Computed values

- Mo5Nb3 (#123): GGA-PBEsol computed band gap 0.0 eV
- ordered SnS0.75Te0.25 (#65), under 8 GPa: SG4 computed band gap 0.0 eV
- AlCu4Co2 (#12), biaxially strained by -3% in the (001) plane, cell otherwise fixed: GGA-PBEsol computed band gap 0.0 eV
- Fr3HI2 (#164): GGA-PBEsol computed band gap 2.5 eV
- ordered Mg0.4Zn0.4Cd0.2Se0.8Te0.2 (#8), Cm ordered phase, 50% dissimilar pairs: GGA-PBEsol computed band gap 0.6 eV
- Cs4Na2SbP (P-6m2): r²SCAN computed band gap 0.7 eV
- VNa3Se4 (#71): HSE computed band gap 2.2 eV
- L10 RhV, +2% [100] uniaxial strain, lateral dimensions fixed: HSE computed band gap 0.0 eV
- Zn2Pb2SSe3 (P3m1): M05-2X computed band gap 3.6 eV
- CH3N3O2Se (#2), under 4 GPa: r2SCAN+D4 computed band gap 3.8 eV
- Ru2CoSi (F-43m), on the lattice of Fe2CoSi: r²SCAN computed band gap 0.0 eV
- Pt4ScEu3 (#123): r²SCAN computed band gap 0.0 eV
- Ba5As2OSe (P4/mmm), on the lattice of Ba5Sb2OSe: HSE computed band gap 1.3 eV
- okayamalite (Ca2B2SiO7), uniaxially strained by +2% along [100]: evGW@r2SCAN computed band gap 9.2 eV
- scandium phosphide (#194): PBEsol+SOC computed band gap 0.0 eV [experimental value: ScP (Fm-3m): band gap 1.1 eV]
- Li2Ca5 (#15): GGA-PBEsol computed band gap 0.0 eV